Simulation summary

According to ωB97M-V/C-PCM//B3LYP-D4, the aqueous cleavage of the Si-Si bond of Si(SiH3)(CH3)(OH)-SiH3 (a cluster model of silicon with carbon) by water (3 further explicit waters, in pure water, direct path with no adduct) (remark: this method missed its lab check; in ωB97M-V/SMD it lies below a neighboring minimum, so is no barrier from that side) has a relative Gibbs energy of TS2 (2 H transfers, 25 °C, separated reactants = 0) of 83.7 kJ mol⁻¹.

According to r2SCAN-D4/SMD//B3LYP-D4, Si-Br bond scission by NH3 in the halogen-etched Si model cluster Si(SiH3)3-Br in water (3 further explicit waters, etchant at 1 mol/L, associative path) (remark: this method missed its lab check; no saddle was found, so a constrained structure stands in for it) has a G_rel(TS2) at 25 °C (Si–Br bond rupture, isolated reactants = 0) of 32.6 kJ mol⁻¹.

At the ωB97M-V/C-PCM//B3LYP-D4 level, the aqueous cleavage of the Al-O bond of [Al(OH)3-OSi(OH)3]⁻ (a cluster model of a silicate of Al) by HF with H3O⁺ (3 further explicit waters, etchant at 1 mol/L, its parts already together, a path on which the metal first binds the new group) (remark: this method missed its lab check; in ωB97M-V/SMD it lies below a neighboring minimum, so is no barrier from that side; includes the metal's uptake of water; the metal may hold too few waters; forms with a further bridge, which can be much lower, were left out) shows a free energy of the hydrogen-transfer transition state TS2 with respect to the isolated reactants at 25 °C of -72.0 kJ mol⁻¹.

According to ωB97M-V/C-PCM//B3LYP-D4, the aqueous cleavage of the Ti-N bond of Ti(OOH)(OH)2-NHTi(OH)3 (a cluster model of titanium nitride in peroxide) by HF with H3O⁺ (3 further explicit waters, etchant at 1 mol/L, its parts already together, a path on which the metal first binds the new group) (remark: this method missed its lab check; no saddle was found, so a constrained structure stands in for it; includes the metal's uptake of water; the metal may hold too few waters; forms with a further bridge, which can be much lower, were left out) has a G_rel(TS2) at 25 °C (Ti–N bond rupture, isolated reactants = 0) of -39.3 kJ mol⁻¹.

At the ωB97M-V/C-PCM//B3LYP-D4 level, the aqueous cleavage of the Si-N bond of SiF3-NHSiH3 (a cluster model of silicon nitride) by water (helped by acetic acid) (3 further explicit waters, etchant at 1 mol/L, associative path) (remark: this method missed its lab check; in ωB97M-V/SMD it lies below a neighboring minimum, so is no barrier from that side) shows a free energy of the hydrogen-transfer transition state TS2 with respect to the isolated reactants at 25 °C of 14.3 kJ mol⁻¹.

According to r2SCAN-D4/SMD//B3LYP-D4, acid hydrolysis of the Si–O bond in Si(OH)3-OZr(OH)3 (zirconium silicate cluster model) with H3O⁺ in aqueous solution (3 further explicit waters, etchant at 1 mol/L, associative path) (remark: this method missed its lab check; in ωB97M-V/SMD it lies below a neighboring minimum, so is no barrier from that side; includes the metal's uptake of water; the metal may hold too few waters; forms with a further bridge, which can be much lower, were left out) has a free energy of the hydrogen-transfer transition state TS2 with respect to the isolated reactants at 25 °C of 4.4 kJ mol⁻¹.

According to r2SCAN-D4/SMD//B3LYP-D4, Si–O bond cleavage in Si(OH)3-OSiH3 (SiO2 cluster model) by HF with H3PO4 in aqueous solution (3 further explicit waters, etchant at 1 mol/L, its parts already together, associative path) (remark: this method missed its lab check; in ωB97M-V/SMD it lies below a neighboring minimum, so is no barrier from that side) has a free energy of the hydrogen-transfer transition state TS2 with respect to the isolated reactants at 25 °C of 26.5 kJ mol⁻¹ and a Gibbs energy ΔG of the Si–O bond-breaking transition state TS3 at 25 °C referenced to infinitely separated reactants of 33.7 kJ mol⁻¹.

According to PBE0-D3(BJ)/SMD//B3LYP-D4, the aqueous cleavage of the Si-Si bond of SiH(OSiH3)2-SiH3 (a cluster model of silicon's native oxide) by F⁻ (3 further explicit waters, etchant at 1 mol/L, associative path) (remark: this method missed its lab check; no saddle was found, so a constrained structure stands in for it) has a Gibbs energy change from the separated reactants to transition state 2 (Si–Si bond scission) at 25 °C of 59.7 kJ mol⁻¹.

At the ωB97M-V/C-PCM//B3LYP-D4 level, F⁻-induced Si–Ge bond scission in the SiGe model cluster SiH(GeH3)(SiH3)-GeH3 in water (3 further explicit waters, etchant at 1 mol/L, associative path) (remark: this method missed its lab check; no saddle was found, so a constrained structure stands in for it) shows a G_rel(TS2) at 25 °C (Si–Ge bond rupture, isolated reactants = 0) of 73.7 kJ mol⁻¹.

At the ωB97M-V/SMD//B3LYP-D4 level, the aqueous cleavage of the Ga-P bond of Ga(OH)2(H2O)-PH2 (a cluster model of GaP) by acid hydrolysis with H3O⁺ (6 further explicit waters, etchant at 1 mol/L, hydrolysis) (remark: this method missed its lab check; in ωB97M-V/SMD it lies below a neighboring minimum, so is no barrier from that side; includes the metal's uptake of water; the metal may hold too few waters) shows a G_rel(TS2) at 25 °C (Ga–P bond rupture, isolated reactants = 0) of -16.4 kJ mol⁻¹.

According to ωB97M-V/SMD//B3LYP-D4, cleavage of the Si–O bond in Si(CH3)(OH)2-OSiH3, a molecular model of low-k organosilicate glass, by aqueous HF (3 further explicit waters, etchant at 1 mol/L, associative path) (remark: this method missed its lab check; in ωB97M-V/SMD it lies below a neighboring minimum, so is no barrier from that side) has a free energy of the hydrogen-transfer transition state TS2 with respect to the isolated reactants at 25 °C of 59.1 kJ mol⁻¹ and a Gibbs energy ΔG of the Si–O bond-breaking transition state TS3 at 25 °C referenced to infinitely separated reactants of 42.8 kJ mol⁻¹.

At the ωB97M-V/SMD//B3LYP-D4 level, the aqueous cleavage of the B-N bond of B(OH)2-NHSiH3 (a cluster model of SiBN) by F⁻ (3 further explicit waters, etchant at 1 mol/L, associative path) (remark: this method missed its lab check; in ωB97M-V/SMD it lies below a neighboring minimum, so is no barrier from that side) shows a free energy of the hydrogen-transfer transition state TS2 with respect to the isolated reactants at 25 °C of 65.8 kJ mol⁻¹.